Simulation summary

## AlRhCl6 in No. 5
HSE results
calculated energy band gap of an isolated layer: 3.74 eV